{"formula": "Sc2Zr2Ti3MnP4", "sg": "Cmm2, #35", "xc": "r2SCAN+rVV10", "average DOS within approximately ±0.4 eV of the Fermi level [states/eV per atom]": 0.577, "spin polarization near the Fermi level [%]": 0.72, "highest spin moment of any atom [μ_B]": 3.167}
{"formula": "YRuO4(001)", "sg": "P2_1/c, #14", "case": "10.8 Å film", "xc": "r²SCAN", "nearest-neighbor distance averaged over all atoms [Å]": 1.950, "distance between the top and bottom atomic planes of the slab [Å]": 10.03, "shortest nearest-neighbor distance [Å]": 1.803}
{"formula": "Ba3AlN3", "sg": "P63/m", "xc": "GGA-PBEsol", "calculated maximum bandgap in the neighbourhood of the Fermi energy [eV]": 0.323, "calculated highest occupied to lowest unoccupied eigenvalue gap [eV]": 0.323}
{"formula": "ordered Ti2CS0.5Se0.5(11-20)", "sg": "P-6m2, #187", "case": "8.0 Å film", "xc": "r²SCAN", "workfunction [eV]": 3.93}